DFT results

HSE06 predicts that Sr4CoAu in P4/mmm has a net magnetic moment of 0.3 μB per atom.
r2SCAN predicts that MnFe2Co3 in P4/mmm, no. 123 ((110) biaxial strain, ε = -1.2%) has a net magnetic moment of 2.3 μB per atom.
OFR2 predicts that Co2Si in Fm-3m, no. 225 ((001) biaxial strain, ε = +1%) (remark: doubtful) has a net magnetic moment of 0.1 μB per atom.
AM05 gives VPt2Al in Fm-3m a net magnetic moment of 0.4 μB per atom.
PBEsol+SOC predicts that Mn5Hg3S8 in P3m1, no. 156 (remark: not the ground state) has a net magnetic moment of 1.6 μB per atom.
LDA predicts that Fe5Sn in Cmmm, no. 65 has a net magnetic moment of 1.9 μB per atom.
LDA predicts that Mn3HgTe4 in R3m, no. 160 (remark: not the ground state) has a net magnetic moment of 1.9 μB per atom.
r2SCAN predicts that Mn2Co3Al in Cmmm, no. 65 has a net magnetic moment of 1.3 μB per atom.
WC gives CrTiHfN3 in Imm2, no. 44 a net magnetic moment of 0.4 μB per atom.
r2SCAN gives GdCuMnGe2 in I-4m2, no. 119 ((100) plane strained biaxially by -3.6%, remaining dimensions unchanged) a net magnetic moment of 2.2 μB per atom.
r2SCAN predicts that V6AlGe in Pm-3, no. 200 (remark: doubtful) has a net magnetic moment of 0.3 μB per atom.
r2SCAN predicts that MoFe2Si in I4/mmm has a net magnetic moment of 0.5 μB per atom.
r2SCAN gives VPbO2 in R-3m, no. 166 (uniaxial [11-20] strain of -1%) a net magnetic moment of 0.5 μB per atom.
PBEsol+SOC predicts that Mn6Ga2SnSi3 in Cmmm has a net magnetic moment of 0.8 μB per atom.
PBEsol gives Ag2MnZrSe4 in Fmm2, no. 42 a net magnetic moment of 0.0 μB per atom.
HSE06 predicts that CaCrOSe in Pmn21 (remark: doubtful: it relaxed to a cell whose proportions differ from the given one's by over 8%) has a net magnetic moment of 0.0 μB per atom.
HSE06 gives SrMoF6 in P312, no. 149 ((11-20) biaxial strain, ε = -0.8%) a net magnetic moment of 0.2 μB per atom.
LDA predicts that FeIn in Pm-3m, no. 221 has a net magnetic moment of 0.8 μB per atom.
PBEsol predicts that Na2Ni3 in C2/m, no. 12 has a net magnetic moment of 0.2 μB per atom.
PBEsol predicts that AcCuSeO6 in P312, no. 149 (using the AcCuTeO6 cell parameters) (remark: doubtful: two programs disagree under PBEsol) has a net magnetic moment of 0.2 μB per atom.
r2SCAN+rVV10 gives NaMnCl3 in R-3 (+1.5% biaxial strain in the (11-20) plane) a net magnetic moment of 1.0 μB per atom.
LDA predicts that CuRh2Zn in I-4m2, no. 119 (using the IrRh2Zn cell parameters) has a net magnetic moment of 0.0 μB per atom.
PBEsol gives SmNi2P2 in Fmmm a net magnetic moment of 0.0 μB per atom.
PBEsol+SOC gives Mn2RuSi in Pmmm, no. 47 (remark: doubtful) a net magnetic moment of 0.5 μB per atom.